DFT results

r²SCAN+D3(BJ) gives cadmium at the aluminum position (CdAl) in β-dialuminium titanium pentaoxide (Cmcm) (sublattice concentration 1/12) a net spin moment of the cell of 1 μB and a largest spin moment on one atom of 0.200 μB.
DFT-LDA gives a neutral Sb vacancy in GaAl2PSb2 (Cm) (30-atom cell) (remark: doubtful) a calculated widest gap near the Fermi level of 0.349 eV and a calculated gap between filled and empty levels of 0.000 eV.
vdW-DF2 gives the (311) face of L12 Pt$_3$Sn (Pm$\bar{3}$m) (thickness t = 6.0 Å) (remark: doubtful: it includes the strain energy of another functional's geometry) a surface energy of 0.8 J/m².
GGA-PBEsol gives Sc$_4$Au$_3$Sn (R$\bar{3}$m) a lowest optical phonon at the zone centre (negative if imaginary) of 22.66 cm⁻¹.
rMS-RPBEl predicts that a neutral missing arsenic atom (VAs) in Th3P4-type Pa$_3$As$_4$ (28-atom supercell) has a density of states within about 0.4 eV of the Fermi level of 1.714 states/eV per atom.
HSE03+SOC gives a neutral O vacancy (site 2 of 3) in BaSrSiO4 (P21/m) (56-atom cell) a calculated widest gap near the Fermi level of 3.742 eV and a calculated gap between filled and empty levels of 3.742 eV.
DFT-LDA gives V$_3$Ni$_4$Si$_4$ (Immm) a density of states within about 0.4 eV of the Fermi level of 0.863 states/eV per atom.
HSE03 gives indium at the zinc position (InZn) (site 3 of 3) in La$_2$CuZn$_4$Ga$_3$ (C222) (sublattice concentration 1/12) a density of states within about 0.4 eV of the Fermi level of 0.364 states/eV per atom.
PBEsol+DMFT gives FeCo$_8$ (I4/mmm) a calculated band gap of 0.0 eV.
r2SCAN meta-GGA gives FePd$_2$O$_6$ (P$\bar{3}$1m) a net magnetic moment of 0.4 μB per atom.
GGA-PBEsol gives Ta$_8$Ir$_8$Al$_{15}$Pb (I4mm) a density of states within about 0.4 eV of the Fermi level of 0.300 states/eV per atom.
optB88-vdW gives Lu substituting for Sc (15-fold site) in Sc5Si3 (P63/mcm) (1 in 30) (remark: doubtful: it includes the strain energy of another functional's geometry) a substitution energy of 0.1 eV.